At the LAK on r²SCAN geometries level, a Zn atom (bonded to 5 O; 3.48 Å from the defect) at an O vacancy holding one H (charge -1; as H on metal; the missing O was bonded to 1 In, 2 Ga and 1 Zn; nearest metals Zn at 1.9 Å, Ga at 1.9 Å, In at 2.5 Å, Ga at 2.9 Å and Ga at 3.1 Å) in am-InGaZnO4 (remark: such values missed their lab check; a learned potential made the glass; it may ionize in a larger cell; metals trap two of the electrons, and in HSE06 such forms are almost never as stable as charge +1; includes a lasting rearrangement of the glass) shows a QCC C_Q for Zn-67 of 22.3 MHz.
At the LAK on r²SCAN geometries level, a Zn atom (bonded to 4 O and 1 H; to 5 O without the defect; 1.72 Å from the defect) at an O vacancy holding two H (charge 0; as two H on metals; the missing O was bonded to 2 In, 1 Ga and 1 Zn; nearest metals Zn at 2.1 Å, Ga at 2.1 Å, In at 2.2 Å, In at 2.3 Å and In at 3.4 Å) in amorphous 5:1:3 indium-gallium-zinc oxide (remark: such values missed their lab check; a learned potential made the glass) shows a QCC C_Q for Zn-67 of 15.5 MHz.
According to HSE06 on r²SCAN geometries, a Zn atom (bonded to 4 O; 3.91 Å from the defect) at an O vacancy (charge 0; the missing O was bonded to 1 Ga and 3 Zn; nearest metals Zn at 1.5 Å, Zn at 1.6 Å, Zn at 1.6 Å, Ga at 2.6 Å and Zn at 3.2 Å) in gallium zinc oxide (amorphous, 1 Ga per 5 Zn) (remark: such values missed their lab check; a learned potential made the glass) has a QCC C_Q for Zn-67 of -20.4 MHz.
At the LAK on r²SCAN geometries level, a Zn atom (bonded to 4 O; 2.52 Å from the defect) at interstitial H (charge -1; as a hydroxyl; nearest metals Zn at 2.5 Å, Ga at 2.6 Å, Ga at 2.6 Å, Zn at 2.7 Å and Zn at 2.9 Å) in gallium zinc oxide (amorphous, 1 Ga per 1 Zn) (remark: such values missed their lab check; a learned potential made the glass; metals trap two of the electrons) shows a QCC C_Q for Zn-67 of 18.7 MHz.
At the HSE06 on r²SCAN geometries level, a Zn atom (bonded to 4 O at 1.92 to 2.01 Å) in amorphous In-Ga-Zn oxide (In:Ga:Zn = 1:3:2) (defect-free, quenched sample 8) (remark: such values missed their lab check; a learned potential made the glass) shows a QCC C_Q for Zn-67 of 8.3 MHz.
At the HSE06 on r²SCAN geometries level, a Zn atom (bonded to 4 O; 3.98 Å from the defect) at interstitial H (charge -1; as a hydroxyl; nearest metals Ga at 2.4 Å, Zn at 2.5 Å, Ga at 2.7 Å, Zn at 2.8 Å and Ga at 2.9 Å) in amorphous Ga-Zn oxide (Ga:Zn = 2:1) (remark: such values missed their lab check; a learned potential made the glass; metals trap two of the electrons; includes a lasting rearrangement of the glass; the sign means little, as η is near 1) shows a QCC C_Q for Zn-67 of -15.7 MHz.
At the HSE06 on r²SCAN geometries level, a Zn atom (bonded to 4 O; 2.77 Å from the defect) at an O vacancy holding two H (charge 0; as two H on metals; the missing O was bonded to 4 Zn; nearest metals Zn at 1.8 Å, Zn at 2.1 Å, Zn at 2.4 Å, Zn at 2.8 Å and Ga at 3.4 Å) in amorphous In-Ga-Zn oxide (In:Ga:Zn = 1:3:6) (remark: such values missed their lab check; a learned potential made the glass) shows a QCC C_Q for Zn-67 of 39.1 MHz.
According to HSE06 on r²SCAN geometries, a Zn atom (bonded to 4 O; 3.75 Å from the defect) at interstitial H (charge -1; as a hydroxyl; nearest metals In at 2.3 Å, Zn at 2.3 Å, Zn at 2.6 Å, In at 2.7 Å and In at 2.8 Å) in amorphous 3:1:1 indium-gallium-zinc oxide (remark: such values missed their lab check; a learned potential made the glass; it may ionize in a larger cell; metals trap two of the electrons, and in HSE06 such forms are almost never as stable as charge +1) has a QCC C_Q for Zn-67 of -18.6 MHz.
According to HSE06 on r²SCAN geometries, a Zn atom (bonded to 4 O; 3.67 Å from the defect) at an O vacancy (charge +2; the missing O was bonded to 4 Zn; nearest metals Zn at 2.0 Å, Zn at 2.4 Å, Zn at 2.8 Å, Zn at 2.8 Å and Zn at 3.1 Å) in amorphous In-Zn oxide (In:Zn = 1:2) (remark: such values missed their lab check; a learned potential made the glass; includes a lasting rearrangement of the glass) has a QCC C_Q for Zn-67 of 21.5 MHz.
At the LAK on r²SCAN geometries level, a Zn atom (bonded to 4 O; 3.68 Å from the defect) at an O vacancy (charge +2; the missing O was bonded to 2 In and 1 Zn; nearest metals In at 2.4 Å, In at 2.4 Å, Zn at 2.7 Å, Zn at 3.0 Å and Zn at 3.4 Å) in indium zinc oxide (amorphous, 1 In per 3 Zn) (remark: such values missed their lab check; a learned potential made the glass) shows a QCC C_Q for Zn-67 of -15.9 MHz.
According to HSE06 on r²SCAN geometries, a Zn atom (bonded to 4 O; 3.79 Å from the defect) at an O vacancy with one H 2.8 Å away (charge -1; as H on metal; the missing O was bonded to 3 Ga; the metals nearest to the vacant site are Ga at 1.5 Å, Ga at 1.6 Å, Ga at 2.3 Å, Ga at 2.9 Å and Ga at 3.1 Å) in amorphous Ga-Zn oxide (Ga:Zn = 5:1) (remark: such values missed their lab check; a learned potential made the glass; metals trap two of the electrons) has a QCC C_Q for Zn-67 of 13.5 MHz.
According to LAK on r²SCAN geometries, a Zn atom (bonded to 4 O; 3.82 Å from the defect) at an O vacancy holding two H (charge 0; as two H on metals; the missing O was bonded to 1 Ga and 3 Zn; nearest metals Zn at 2.0 Å, Ga at 2.2 Å, Zn at 2.3 Å, Zn at 2.3 Å and Ga at 3.3 Å) in gallium zinc oxide (amorphous, 1 Ga per 2 Zn) (remark: such values missed their lab check; a learned potential made the glass) has a QCC C_Q for Zn-67 of -16.9 MHz.
At the r2SCAN level, a Zn atom (bonded to 4 O; 3.29 Å from the defect) at an O vacancy (charge +2; the missing O was bonded to 4 Zn; nearest metals Zn at 1.7 Å, Zn at 2.4 Å, Zn at 2.7 Å, Zn at 2.9 Å and In at 3.1 Å) in indium zinc oxide (amorphous, 1 In per 5 Zn) (remark: such values missed their lab check; a learned potential made the glass; includes a lasting rearrangement of the glass) shows a QCC C_Q for Zn-67 of 20.4 MHz and a ηQ of 0.35.
According to LAK on r²SCAN geometries, a Zn atom (neighbours O at 1.99, 2.05 and 2.06 Å; H at 1.60 Å; nearest metal Zn at 2.70 Å; 1.6 Å from the defect) at an O vacancy holding two H (charge 0; as two H on metals; the missing O was bonded to 2 In and 2 Zn; nearest metals In at 2.2 Å, In at 2.2 Å, Zn at 2.4 Å, Zn at 3.1 Å and Zn at 3.1 Å) in amorphous In-Ga-Zn oxide (In:Ga:Zn = 2:1:3) (remark: such values missed their lab check; a learned potential made the glass) has a QCC C_Q for Zn-67 of -22.4 MHz and a ηQ of 0.64.
At the HSE06 on r²SCAN geometries level, a Zn atom (bonded to 4 O; 3.23 Å from the defect) at an O vacancy with one H 2.6 Å away (charge -1; as H on metal; the missing O was bonded to 3 In; the metals nearest to the vacant site are In at 1.5 Å, In at 2.0 Å, In at 2.3 Å, Ga at 3.1 Å and Zn at 3.2 Å) in amorphous In-Ga-Zn oxide (In:Ga:Zn = 2:3:1) (remark: such values missed their lab check; a learned potential made the glass; metals trap two of the electrons, and in HSE06 such forms are almost never as stable as charge +1) shows a QCC C_Q for Zn-67 of 27.0 MHz.
According to HSE06 on r²SCAN geometries, a Zn atom (bonded to 4 O and 1 H; to 5 O without the defect; 1.86 Å from the defect) at an O vacancy holding one H (charge +1; as H on metal; the missing O was bonded to 2 Ga and 1 Zn; nearest metals Ga at 1.7 Å, Zn at 2.1 Å, Ga at 2.8 Å, Zn at 2.9 Å and In at 3.4 Å) in amorphous 2:1:2 indium-gallium-zinc oxide (remark: such values missed their lab check; a learned potential made the glass; includes a lasting rearrangement of the glass) has a QCC C_Q for Zn-67 of 12.4 MHz.